Simulation summary

Formula  Case  Theory  Remark  Result
one Pd atom on free-standing monolayer InSe with one Se vacancy in the upper face  where it lands from above  r²SCAN+rVV10  this method missed its lab check  height above the sheet's mid-plane 2.90 Å
adsorbate-free anatase TiO2(101)  ordered monolayer of the amine C10H6F17N (R-NH2 → RNH2*, R = 1H,1H,2H,2H-perfluorodecyl), Γ = 2.58 molecules nm⁻², 1/cell  optB88-vdW on rev-vdW-DF2 geometries  not checked against measurements  reaction energy per molecule (from the uncoated surface and the gas, negative if favourable) -2.50 eV
gaseous Rh(NH2)(chd)⁺  doublet, cation of: amido(1,3-cyclohexadiene)rhodium  ωB97X-D3(BJ)  -  zero-point energy 4.132 eV
[Ag(C3H4N2)(H2O)2]+ in water  T-shaped, singlet, ligand bound by 1 ring N, protonated at ring N; ligand, in any protonation state: imidazole  ωB97M-V/SMD//B3LYP-D4 with no outer waters  -  intrinsic atomic orbital charge on Ag 0.71 e; intrinsic atomic orbital charge on the imidazole ligand 0.17 e; mean intrinsic atomic orbital charge per water ligand 0.06 e; intrinsic atomic orbital charge on the most positive H 0.436 e
(Sr, Si)-codoped w-AlN with Sr on 4.17% and Si on 4.17% of cation sites  zero stress, single Al44Sr2Si2N48 SQS, monodomain state  DFT-LDA  not checked against measurements  elastic constant C11 362 GPa; elastic constant C12 139 GPa; elastic constant C13 113 GPa; elastic constant C33 350 GPa; elastic constant C44 105 GPa
Ba/Ta co-substituted rutile TiO2 (1 Ba and 2 Ta per 16 f.u., each replacing one Ti)  space group P1, fully optimized lattice, most stable atomic arrangement found  r²SCAN+rVV10  not checked against measurements; the rutile cell is partly reconstructed; the rutile cell can't hold a distortion that may lower it  calculated band gap 2.4 eV
gas-phase dissociation BCl2(Me-amd)⁺ → BCl(Me-amd)⁺ + Cl  Me-amd: N,N'-dimethylacetamidinato  ωB97M-V//ωB97X-D3(BJ)  not checked against measurements  dissociation energy at 0 K 1.51 eV
the gas-phase dissociative ionization e⁻ + HfCl3(NH3) → HfCl3⁺ + NH3 + 2 e⁻  -  PBE0-D3(BJ)//ωB97X-D3(BJ)  not checked against measurements  thermochemical threshold energy at 0 K 8.76 eV
SiHCl2* → SiHCl* + Cl* on Co/Si-terminated CoSi2(110)  -  rev-vdW-DF2  -  Si-Cl distance in the transition state (breaking bond) 2.73 Å; magnitude of the transition state's imaginary frequency (rigid slab) 12 cm-1; net Bader charge on the adsorbate in the transition state -0.27 e; zero-point correction to the forward barrier -0.01 eV
hexagonal boron nitride  Ni(B) defect  DD-RSH-CAM  a charge may not be stable; this method missed its lab check  highest stable charge 2 e; lowest stable charge -2 e
amorphous InGaZnO4 with a low mass density of 5.24 g cm⁻³  O atom (bonded to 3 In and 1 Ga; to 3 In without the defect; 2.60 Å from the defect) at interstitial H (charge -1; as H on metal; nearest metals In at 1.8 Å, In at 1.9 Å, Zn at 2.6 Å, Ga at 2.8 Å and In at 3.4 Å)  LAK on r²SCAN geometries  such values missed their lab check; a learned potential made the glass; usually not the lowest form at this charge; includes a lasting rearrangement of the glass  quadrupole coupling C_Q of ¹⁷O 2.81 MHz
(0001) face of wurtzite-structure ZnO after hydroxylation, carrying 5.6 OH bridges per nm²  surface Zn atom (bonded to 4 O; 1.3 Å below the adsorbate-free surface's top heavy atom; one of 2 alike) beside reacted HF (split into F (on Zn) and H (on O)), areal coverage of 0.92 per square nanometer  PBEsol ΔSCF on r²SCAN+rVV10 geometries  its lab check passed, but had no case like this; the slab has an unscreened polarization field; the slab's own field lowers the top's lines by roughly 0.2 eV against the substrate's; other products may be lower  core-level Zn 2p3/2 binding-energy shift (relative to the substrate's own line) 0.57 eV
gaseous GeI2  name: diiodogermylene  B2GP-PLYP-D3(BJ)//ωB97X-D3(BJ)  not checked against measurements; probably a little low, as the bonds to iodine come out too short  vertical electron affinity 1.55 eV; anion vertical detachment energy 1.88 eV
m-hafnium oxide  nearest-neighbor H(i)–Sc(Hf) pair, charge 0, C1 symmetry, local vibrational mode: the 2nd highest of 3, a bend or wag of H across its bond to O  HSE06 at r²SCAN's lattice  -  harmonic wavenumber 1003 cm-1
reaction CHBr(g) + e⁻ → CBr⁺(g) + H(g) + 2e⁻  -  ωB97M-V//ωB97X-D3(BJ)  a ground state's spin is unsure  thermochemical threshold energy at 0 K 12.14 eV
otherwise clean Si(001)-2×1  band of the bend of GeH bonded to Ge and two Si (2 modes per cell) at the reacting site before the step Cl* + H* → HCl(g) (at the two atoms of one dimer (Ge-Cl and Ge-H)), 2.4 nm² cell  DFT (PBEsol)  not checked against measurements  infrared intensity (per cell, field normal to the surface) 0.0 km/mol